DFT results

formula	symmetry	case	functional	remark	surface formation energy [J m-2]
Cu4Zn5	I4/mmm	(100) surface, 7.9 Å film	SCAN+rVV10	doubtful: it includes the strain energy of another functional's geometry	1.8
Sr6Pt2Au	P-31m, No. 162	(11-20) facet, 11.1 Å film	PET-MAD-S 1.6 (machine-learned potential)	-	0.7
SrCaSn	F-43m, No. 216	(110) facet, 13.6 Å film	SCAN	doubtful: it includes the strain energy of another functional's geometry	0.6
CuGe2As3	Imm2, No. 44	(100) facet, 7.9 Å film	PET-OMat-S (machine-learned potential)	-	0.6
Al2BP2As	I-4m2	(100) surface, 3.6 Å film	PBEsol+D3	doubtful: it includes the strain energy of another functional's geometry	0.9
Sc3RuRh2Ga3	P-62m, No. 189	(10-10) facet, 12.6 Å film	r2SCAN+SOC	doubtful: it includes the strain energy of another functional's geometry	1.7
CuWO4 (copper tungstate)	P21/c, No. 14	(001) facet, 10.5 Å film	MACE-MPA-0 (machine-learned potential)	not the ground state	0.5
TiPd7	I4/mmm, No. 139	(100) facet, 9.7 Å film	vdW-DF3-opt2	doubtful: it includes the strain energy of another functional's geometry	2.0
CaAuZn3	Cmcm	(110) surface, 5.1 Å film	DFT (LDA)	doubtful: it includes the strain energy of another functional's geometry	1.2
CoPtNiSi3	R3m, No. 160	(11-20) facet, 7.4 Å film	PET-OMat-S (machine-learned potential)	doubtful: the cells may differ in a second way, such as a distortion that only some of them made, so their differences needn't come from the stated change	1.4
IrCo5	Cm, No. 8	(010) facet, 7.6 Å film	DFT-PBEsol	-	3.0
SrAgAl2Si	Imm2, No. 44	(010) facet, 10.9 Å film	r2SCAN+SOC	-	0.9